Computed values

nickel monoaluminide (NiAl) (Pm-3m, no. 221), Fe impurity, chemical potentials bounded by the elemental phases or spontaneous vacancy formation, competing compounds not considered; RPBE on r2SCAN geometries (remark: the same calculation in r2SCAN missed its lab check; this route is in doubt); equilibrium activation energy of diffusion by Ni vacancies, from its most stable site (Ni-rich) 4.18 eV; equilibrium activation energy of diffusion by Ni vacancies, from its most stable site (Al-rich) 2.52 eV